| Crystal | System | Theory | Remark | Result |
|---|---|---|---|---|
| V_O near the orthorhombic Hf0.5Zr0.5O2(100)/amorphous Al2O3 interface | d = 3.3 Å from interface 1 into the orthorhombic Hf0.5Zr0.5O2 layer, nearest neighbours 1 Hf, 2 Zr | HSE06 | one site in one model; this method missed its lab check | Fermi-contact term A_iso for Zr-91, atom of highest spin density, q = +1 -120.0 MHz |
| the reactant complex of the gas-phase reaction Mo(MeCp)(CO)(NO) + SiH3NHSiH3 → MoH(N(SiH3)2)(MeCp)(CO)(NO) | singlet; second reactant: a molecular model of an imide bridge; surface modeled: silicon nitride | ωB97X-D3(BJ) | - | r(H–N) of the scissile bond 1.01 Å; Mayer bond order (MBO) of the H–N bond cleaved during the reaction 0.91; d(Mo–H) for the bond formed by the reaction 4.43 Å; Mayer bond index of the Mo-H bond that the reaction creates 0.00; d(Mo–N) for the bond formed by the reaction 3.55 Å; Mayer bond index of the Mo-N bond that the reaction creates 0.00 |